r2SCAN+rVV10 gives trigonal Bi<sub>4</sub>InSe<sub>7</sub> (space group P-3m1, No. 164) a states at the Fermi level of 0.63 per eV per atom. DFT-r2SCAN gives LaY2Pd2 (space group P4/mbm) a states at the Fermi level of 1.14 per eV per atom. DFT-r2SCAN predicts that orthorhombic Fe<sub>8</sub>RhS<sub>8</sub> (space group Fmmm, No. 69) has a states at the Fermi level of 0.27 per eV per atom. DFT-r2SCAN gives hexagonal Mg<sub>3</sub>Au (space group P6<sub>3</sub>/mmc, No. 194) a states at the Fermi level of 0.27 per eV per atom. DFT-r2SCAN gives cubic Ir<sub>2</sub>CuSn (space group Fm-3m, No. 225) a states at the Fermi level of 0.31 per eV per atom. r2SCAN+rVV10 gives Ba2AgTe4 (space group P-4m2) a states at the Fermi level of 0.40 per eV per atom. DFT-r2SCAN predicts that triclinic Co<sub>4</sub>Ir<sub>3</sub> (space group P-1, No. 2) has a states at the Fermi level of 0.93 per eV per atom. DFT-r2SCAN predicts that tetragonal Sc<sub>2</sub>OsZn (space group P4/mmm, No. 123) has a states at the Fermi level of 0.51 per eV per atom. DFT-r2SCAN gives orthorhombic Sc<sub>2</sub>Ni<sub>2</sub>Cu (space group Immm, No. 71) a states at the Fermi level of 0.60 per eV per atom. DFT-r2SCAN predicts that Pt5Cu2Si (space group Pbam) has a states at the Fermi level of 0.56 per eV per atom. DFT-r2SCAN predicts that Y3Zn2In4 (space group C2/m) has a states at the Fermi level of 0.48 per eV per atom. DFT-r2SCAN predicts that orthorhombic Sc<sub>2</sub>Mn<sub>5</sub>B<sub>4</sub> (space group Fmmm, No. 69) has a states at the Fermi level of 0.40 per eV per atom.